Task: estimate the OFR2 result for a neutral Zn-on-Sn antisite in Cu2ZnSnO4 [C2/m] (32-atom cell) (remark: doubtful: a missing or small moment may come from starting with too little spin, or none).
Answer: calculated maximum bandgap in the neighbourhood of the Fermi energy 1.021 eV

Q: What does LC-ωPBE give for Cu incorporated on the Hg sublattice in monoclinic ordered Cd₀.₂₅Hg₀.₂₅Zn₀.₅Se [Pm] (1 of 4 replaced)?
A: The calculated E_gap (HOMO-LUMO) is 4.684 eV, the total magnetic moment per cell is 1 Bohr magnetons and the largest on-site spin moment is 0.436 Bohr magnetons.

Task: estimate the SCAN+rVV10 result for Al incorporated on the Ta sublattice (site 1 of 2) in 4H(b)-TaSe₂ (1 of 12 replaced).
Answer: average DOS within approximately ±0.4 eV of the Fermi level 0.505 states/eV per atom

Task: estimate the optB86b-vdW result for monoclinic SnSr₂I₆ [C2/m].
Answer: effective mass of electrons 0.68 m0

Q: What does BEEF-vdW give for monoclinic Ga₂CdZn₂La₂ [C2/m]?
A: The average DOS within approximately ±0.4 eV of the Fermi level is 0.612 states/eV per atom.

Q: What does DFT (LDA) give for a free-standing 2D crystal of trigonal SrH₂S₂ [P3̄m1] (1L)?
A: The calculated minimum direct band gap is 3.737 eV.

Task: estimate the BEEF-vdW result for a neutral Sb-on-As antisite in Ga4P2AsSb [Pm] (32-atom cell, from the pure elements).
Answer: energy of formation 0.6 eV

Task: estimate the DFT-PBEsol result for monoclinic PdBa₂PH(010) [P2₁/m] (film 4.4 angstroms in thickness).
Answer: electron affinity (EA) 1.4 eV

Q: What does r²SCAN+D3(BJ) give for hexagonal YKO₂(112̄0) [P6₃/mmc] (film 8.6 angstroms in thickness)?
A: The ionisation energy is 3.3 eV.

Task: estimate the PET-OMAD-S (machine-learned potential) result for Mg2Sc2Cu [I4/mmm].
Answer: bulk modulus 54 GPa

Q: What does DFT (LDA) give for I incorporated on the Te sublattice in trigonal AgNi₂Te₃ [P3̄m1] (1 of 18 replaced)?
A: The average DOS within approximately ±0.4 eV of the Fermi level is 0.357 states/eV per atom.

Task: estimate the HSEsol+SOC result for hexagonal ScLuY₂O₆(112̄0) [P6̄m2] (film 7.2 angstroms in thickness).
Answer: calculated minimum direct band gap 4.175 eV

Task: estimate the PBE0 result for Ge incorporated on the Al sublattice in monoclinic AlBiB₂O₆ [C2] (1 of 4 replaced).
Answer: calculated maximum bandgap in the neighbourhood of the Fermi energy 3.891 eV, calculated E_gap (HOMO-LUMO) 2.014 eV, total magnetic moment per cell 1 Bohr magnetons and largest on-site spin moment 0.197 Bohr magnetons

Task: estimate the LAK result for tetragonal Sn₄PdPt [P4/mmm].
Answer: average DOS within approximately ±0.4 eV of the Fermi level 0.320 states/eV per atom

Q: What does rVV10 give for the neutral S vacancy (site 3 of 4) in trigonal ordered WSSe₀.₅Te₀.₅ [P3m1] (36-atom simulation cell, with respect to the elemental phases)?
A: The energy of formation is 3.6 eV.

Q: What does HISS+SOC give for a (001) thin film of InAuLa (thickness: approx. 12 Å, indexing: ordered cell, substitution: Ca for outermost La)?
A: The calculated band gap is 0.0 eV.

Q: What does DFT-r2SCAN give for tetragonal InZn₂AgS₄ [I4̄2m]?
A: The calculated maximum bandgap in the neighbourhood of the Fermi energy is 1.520 eV and the calculated E_gap (HOMO-LUMO) is 1.520 eV.
When Ag0.5In0.5ZnS2 (alloy) is measured, the optical gap is 1.95 eV (solid solution of ZnS and AgInS2).

Q: What does DFT-r2SCAN give for hexagonal AgZr₂Sc₆ [P6̄2m]?
A: The formation enthalpy is -0.1 eV per atom.

Task: estimate the SG4 result for Hf substituting for Ti in Ti2WGe2 [P4/mbm] (1 in 12).
Answer: average DOS within approximately ±0.4 eV of the Fermi level 0.443 states/eV per atom

Q: What does DFT-HSE06 give for the neutral As vacancy (site 3 of 5) in monoclinic Ga₂In₄PAs₅ [Pm] (24-atom simulation cell, with respect to the elemental phases) (remark: doubtful: it includes the strain energy of another functional's geometry)?
A: The energy of formation is 2.8 eV.

Task: estimate the DFT-r2SCAN result for KPtF6 [R-3m].
Answer: formation enthalpy -1.9 eV per atom

Task: estimate the DFT-HSE06 result for rhombohedral LiSbF₆ [R3̄].
Answer: calculated band gap 7.7 eV

Q: What does DFT-HSE06 give for hexagonal GaMg₂(101̄0) [P6̄2m] (film 13.4 angstroms in thickness)?
A: The average DOS within approximately ±0.2 eV of the Fermi level is 0.238 states/eV per atom.

Task: estimate the DFT-HSE06 result for Ga substituting for Ge (site 2 of 2) in SnGe3O8 [C2] (1 in 6) (remark: doubtful: it includes the strain energy of another functional's geometry).
Answer: substitutional energy 2.8 eV